Calculated properties

Crystal	Space group	System	Theory	Remark	Result
gas-phase reaction SbH2 → SbH + H	-	-	ωB97M-V//PBE0-D3(BJ)	-	bond dissociation enthalpy at 298 K 260.1 kJ/mol; Gibbs energy of reaction at 298 K and 1 bar 233 kJ/mol; Gibbs energy of reaction at 500 K and 1 bar 213 kJ/mol; Gibbs energy of reaction at 700 K and 1 bar 193 kJ/mol
a free-standing (100) film of 6 cation layers cut from antipolar orthorhombic (Pbca) ZrO2	-	indexed on a 10.1 × 5.3 × 5.1 Å cell, with 1 H2O taken up on each face per 27 Å² cell	HSE06 on r2SCAN+rVV10 geometries	this method missed its lab check; sensitive to the arrangement of H; the k-mesh can miss a band edge	ionisation energy (from the bulk band edge, mean of both faces) 7.82 eV
perovskite modification of SrHfO3	-	(111) film at 0% biaxial strain, space group Pnma, pseudocubic axes a ≤ b ≤ c, single domain at 0 K and fixed strain	PBEsol	not checked against measurements	mean static permittivity 30.3; static permittivity normal to the film 31.5; static permittivity along a 31.3; static permittivity along b 29.8; static permittivity along c 29.8
reaction RhO(chd)* → Rh(chd)* + O* on Rh(211)	-	chd: 1,3-cyclohexadiene	RPBE//rev-vdW-DF2	-	activation barrier from the adsorbed reactant 0.21 eV
Cu	Fm-3m	Mo on Cu's site at the top of the slip by 1/2[1-10] on (110)	r2SCAN	not checked against measurements	segregation energy (on the site nearest the fault plane, negative if bound) 0.096 eV; segregation energy (on the lowest site near the fault, negative if bound) -0.056 eV
amorphous InGaZnO4 (cooled at 3 K/ps)	-	O atom (neighbours Ga at 1.83 Å (which has 4 O), Zn at 2.01 Å (4 O), Zn at 2.05 Å (5 O), Zn at 2.30 Å (5 O)), defect-free, quenched sample 8	LAK ΔSCF on r2SCAN geometries	not checked against measurements; a learned potential made the glass	core-level O 1s binding-energy shift (relative to its element's mean in the defect-free film) -0.27 eV
NbAs	I41md, #109	substrate-free layer, 1.77 nm thick, parallel to the (001) plane, 12 atomic layers thick, inequivalent surfaces, Nb termination on top	PBEsol on rescaled r2SCAN geometries	not checked against measurements	excess energy over the bulk crystal (0 K) 0.270 eV/atom; excess energy per nominal surface area (0 K) 2.19 J/m²
Ge	Fd-3m, #227	Tl_Ge at the (111) intrinsic stacking fault, in the q = -1 charge state	PBEsol on rescaled r2SCAN geometries (VASP)	not checked against measurements	segregation energy (on the site nearest the fault plane, negative if bound) -0.022 eV